Calculated properties

Formula	Space group	Method	Result
K7BaY2B15O30	R32	r2SCAN shifted to the HSE06 gap	refractive index in the long-wavelength limit 1.54; ε_∞ 2.37; optical constant n at 589 nm 1.55; double refraction at long wavelengths 0.007; birefringence at a wavelength of 589 nm 0.008; Abbe number 70
Rb5NaO2Se	P4/mmm	r2SCAN+rVV10 shifted to the HSE06 gap	refractive index in the long-wavelength limit 1.77; ε_∞ 3.15; optical constant n at 589 nm 1.99; double refraction at long wavelengths 0.000; birefringence at a wavelength of 589 nm 0.141; energy at which direct absorption first reaches 1 per micrometre 1.80 eV